{"formula": "TiNbVSn", "sg": "F-43m", "xc": "r2SCAN", "bulk elastic modulus [GPa]": 135}
{"formula": "La3InSe6", "sg": "Cmc21", "xc": "HSE06", "theoretical electronic band gap [eV]": 2.55}
{"formula": "C7H5N3O", "sg": "P21/c", "xc": "r²SCAN+rVV10", "conduction-band density-of-states effective mass [mₑ]": 2.1, "electron effective density of states (Nc) at 300 K [cm^-3]": 7.8e+19, "splitting between the lowest and second-lowest conduction bands [eV]": 0.00, "effective mass (holes) [mₑ]": 4.7, "density-of-states mass md* for holes [mₑ]": 5.3, "valence band effective density of states Nv at 300 K [cm^-3]": 3e+20}
{"formula": "Ti6RhC4", "sg": "Cmcm", "xc": "r2SCAN", "shortest Ti–C distance [Å]": 2.07, "shortest Ti–Rh distance [Å]": 2.46}
{"formula": "Mg2Pd4InSb", "sg": "R-3m", "xc": "r2SCAN", "shortest Mg–Pd distance [Å]": 2.76, "shortest Pd–Sb distance [Å]": 2.79, "shortest Pd–In distance [Å]": 2.80}
{"formula": "TiVMnFe", "sg": "F-43m", "xc": "r2SCAN", "reflectivity for light of wavelength 450 nm [%]": 49, "reflectivity for light of wavelength 550 nm [%]": 51, "reflectivity for light of wavelength 633 nm [%]": 53, "reflectivity for light of wavelength 650 nm [%]": 53}
{"formula": "In5Sn", "sg": "C2/m", "xc": "r2SCAN", "EFG Vzz (Sn) [×10²¹ V/m²]": -9.04, "ηQ(Sn)": 0.43}
{"formula": "Co2GeF8", "sg": "P-1", "xc": "r²SCAN+U", "hole mass mh at 9 degrees from [111] [mₑ]": 38}
{"formula": "Ag2BiTeO6", "sg": "R-3", "xc": "r2SCAN", "net magnetization [μB/atom]": 0.07}
{"formula": "Tl3Sc3USe8", "sg": "R-3m", "xc": "r²SCAN+rVV10", "mean atoms-in-molecules (AIM) basin volume for Tl [Å³]": 30.6, "mean atoms-in-molecules (AIM) basin volume for Sc [Å³]": 10.9, "mean atoms-in-molecules (AIM) basin volume for U [Å³]": 20.4, "mean atoms-in-molecules (AIM) basin volume for Se [Å³]": 33.4}
{"formula": "Ba2S3", "sg": "I41md", "xc": "r²SCAN+rVV10 shifted to the HSE06 gap", "refractive index extrapolated to infinite wavelength": 2.20, "optical dielectric constant": 4.86, "RI at 589 nm": 2.30, "zero-frequency electronic birefringence Δn(0)": 0.082, "double refraction for 589 nm light": 0.091, "direct absorption edge (α = 1 μm⁻¹) [eV]": 2.60}
{"formula": "BaAg2Al2", "sg": "P4/nmm", "xc": "r2SCAN", "shortest Ag–Al distance [Å]": 2.65, "shortest Ba–Ag distance [Å]": 3.55}
{"formula": "ZnBe3Te4", "sg": "P-43m", "xc": "GW (G0W0@r²SCAN)", "theoretical electronic band gap [eV]": 3.16}
{"formula": "MgAu4Zn2Ga", "sg": "R-3m", "xc": "r2SCAN", "colour parameter L*": 90, "color coordinate a*": 0.00, "CIE 1976 b* coordinate": -3, "chroma C*": 3}
{"formula": "MnGaCl5", "sg": "C2/c", "xc": "HSE06", "theoretical electronic band gap [eV]": 4.44}
{"formula": "LaPS", "sg": "Pnma", "xc": "r2SCAN", "bulk elastic modulus [GPa]": 73}
{"formula": "Ba4ZrN4", "sg": "P-1", "xc": "r2SCAN", "shortest Zr–N distance [Å]": 2.08, "shortest Ba–N distance [Å]": 2.64}
{"formula": "SrNiSn2", "sg": "Pnma", "xc": "r2SCAN", "enthalpy of formation [eV atom⁻¹]": -0.49}
{"formula": "Cr2Rh5Ir", "sg": "Amm2", "xc": "r2SCAN", "average partial charge on chromium by Bader partitioning [e]": 1.04, "average partial charge on rhodium by Bader partitioning [e]": -0.30, "average partial charge on iridium by Bader partitioning [e]": -0.58}
{"formula": "V6MnRh", "sg": "Amm2", "xc": "r2SCAN", "spontaneous magnetization [T]": 0.024, "spin polarization P at the Fermi energy [%]": 6}
{"formula": "NaLi6IrO6", "sg": "C2/m", "xc": "r2SCAN", "shortest Li–O distance [Å]": 1.86, "shortest Ir–O distance [Å]": 1.94, "shortest Na–O distance [Å]": 2.39}
{"formula": "Rb2KOBr", "sg": "P4/mmm", "xc": "r²SCAN+rVV10", "4p-projected electron count per Rb site in the occupied bands": 6.0, "barycentre of the filled part of the Rb 4p band referenced to the valence band edge Ev [eV]": -11.69, "3p-projected electron count per K site in the occupied bands": 6.0, "barycentre of the filled part of the K 3p band referenced to the valence band edge Ev [eV]": -14.40, "2p-projected electron count per O site in the occupied bands": 5.4, "barycentre of the filled part of the O 2p band referenced to the valence band edge Ev [eV]": -0.62}
{"formula": "Sr2Cu2HfSe5", "sg": "C2/m", "xc": "HSE06", "theoretical electronic band gap [eV]": 0.81}
{"formula": "Li2CaMoF8", "sg": "I-4", "xc": "r²SCAN+U", "width of the fully spin-polarized energy window below the VBM [eV]": 2.46, "opposite-spin conduction band edge above the CBM [eV]": 0.20}